According to MACE-MPA-0 (machine-learned potential), SnAlCuSe4 in Imma, no. 74 (remark: without LO-TO splitting) has a maximum zone-center phonon frequency (no LO-TO splitting) of 279 cm-1.